First-principles data

[GGA-PBEsol] Cu2Ga2S3Se (C2, no. 5) (remark: doubtful): calculated band gap Eg = 0.56 eV [expt.: CuGaS1.5Se0.5 (alloy, I-42d): optical gap = 2.14 eV (absorption)]
[optB88-vdW] Cd2PCl (P3m1, no. 156): calculated band gap Eg = 0.00 eV